Computed values

Ge, O in an interstitial position next to a substitutional N atom, at the measured lattice, charge 0, C1 symmetry, local vibrational mode: the 3rd highest of 4 by r²SCAN (remark: the cell may be too small) → harmonic wavenumber 539 cm^-1, harmonic mode frequency ω (64-site supercell, Brillouin zone sampled at one point) 524 cm^-1, harmonic wavenumber after ¹⁴N → ¹⁵N isotopic substitution at the defect N atom 522 cm^-1
P21/c monoclinic phase of Hf₀.₂₅Zr₀.₇₅O₂ with Si dopants occupying 6.25% of cation sites, zero external stress, random alloy modelled by one Zr₂₃Hf₇Si₂O₆₄ SQS by HSE06 on r2SCAN+rVV10 geometries (remark: not checked against measurements) → calculated VBM–CBM gap (counting any defect levels) 5.45 eV